r2SCAN+rVV10 gives Si0.5Ge0.5(100)-(2×1) with one H on each dimer atom, after exchanging 4.9 H per nm² for I (1.23 nm² cell) (remark: from a provisional projection; one random arrangement of the alloy) a ⟨ICOHP⟩ before modification (intact back bonds to Ge and Si, surface Si receiving 1 added I) of -5.31 eV and an average ICOHP of intact back bonds to Ge and Si after modification, for surface Si bonded to 1 added I of -5.14 eV.